DFT results

crystal & space group & case & theory & remark & result \\
\hline
Ba$_{2}$Se$_{3}$(010) surface & P$\bar{1}$ & 14.7 Å thin film & HSE06 & - & calculated smallest direct gap 2.573 eV \\
SrCaB4C4 & I422 & - & HSE06 & - & mean electron effective mass 0.73 m_e \\
PtRh$_{4}$Ni$_{3}$ & Pmm2 & - & PBEsol & - & net magnetic moment 0.3 μB/atom \\
Sc$_{4}$SbTeS$_{2}$ & P2/m & - & PBEsol & - & volume 20 Å³/atom \\
purple plague (AuAl2) & Fm-3m & - & OFR2 & - & density of states within about 0.4 eV of the Fermi level 0.303 states/eV per atom \\
TiNb$_{2}$Mo(110) surface & Fm$\bar{3}$m & 11.3 Å thin film & r2SCAN & - & work function 4.5 eV \\
In2Si2O7 & C2/m & W substituting for In, 1 in 6 & r2SCAN & - & net spin moment of the cell 3 μB \\
Rh$_{2}$In$_{9}$ & P2$_{1}$/c & - & HSE06 & - & calculated band gap 0.0 eV \\
WMoS4 & Cm & sheet, 2 layers & r2SCAN+D3(BJ) & doubtful & electron affinity 4.2 eV \\
BaSrBi$_{4}$O$_{8}$ & Cm & - & r2SCAN+D3(BJ) & - & density 7.636 g/cm³; mean distance to the nearest neighbour 2.142 Å; lattice constant b 4.385 Å; β of the conventional cell 92.79 °; mean distance from Sr to its 7 nearest neighbours 2.642 Å; mean distance from Ba to its 7 nearest neighbours 2.721 Å \\
TaTe4 & C2/c & Ir substituting for Ta, 1 in 6 & PBEsol & doubtful & substitution energy 2.7 eV \\
Fe5GaAl4 & P4/mmm & (110) surface, 8.1 Å film & r2SCAN & - & net magnetic moment 1.1 μB/atom \\
MnFe$_{2}$Ni$_{3}$ & Amm2 & - & r2SCAN & - & density of states within about 0.2 eV of the Fermi level 0.689 states/eV per atom; spin polarisation near the Fermi level -55.69 %; largest spin moment on one atom 3.547 μB \\
SrTaIr2Al & I-4m2 & - & PET-OMat-S (machine-learned potential) & - & lowest optical phonon at the zone centre (negative if imaginary) 114.4 cm⁻¹ \\
Ti$_{3}$V$_{2}$CrC$_{6}$ & C2/m & substitutional Hf impurity at the Ti site (site 1 of 2), sublattice concentration 1/6 & MS0 & - & density of states within about 0.4 eV of the Fermi level 0.293 states/eV per atom; spin polarisation near the Fermi level 4.46 %; net spin moment of the cell 4.363 μB; largest spin moment on one atom 2.017 μB \\
RbInPo(001) surface & Cmcm & 8.3 Å thin film & r2SCAN & - & calculated band gap 0.9 eV \\
RhPd & - & thin (0001)-oriented layer, ~9 Å thick ({0001} of the parent hexagonal lattice), outermost Pd replaced by Ni & HSE06 & doubtful & work function 3.9 eV \\
NbPt$_{2}$(110) surface & I4/mmm & 9.6 Å thin film & r2SCAN+rVV10+SOC & doubtful: it includes the strain energy of another functional's geometry & surface energy 2.2 J/m2 \\
CoPt$_{4}$Ni$_{4}$ & I4/mmm & - & EAM (force field) & without LO-TO splitting & highest zone-center phonon frequency 248 cm-1 \\
La$_{2}$YIn$_{3}$Te$_{6}$(010) surface & C2/m & 13.3 Å thin film & PBEsol & - & ionization energy 3.5 eV \\
L12 ScAl$_{3}$ & - & - & LDA & - & density of states within about 0.4 eV of the Fermi level 0.312 states/eV per atom \\
K$_{2}$CrOF$_{5}$ & C2/c & - & PBEsol & - & largest spin moment on one atom 0.836 μB \\
Ni$_{2}$Si & Pnma & substitutional Pt impurity at the Ni site (site 1 of 2), sublattice concentration 1/16 & r2SCAN & - & density of states within about 0.4 eV of the Fermi level 0.380 states/eV per atom \\
AgInSe$_{2}$(010) surface & Pna2$_{1}$ & 17.1 Å thin film & r2SCAN & - & surface energy 0.3 J/m2 \\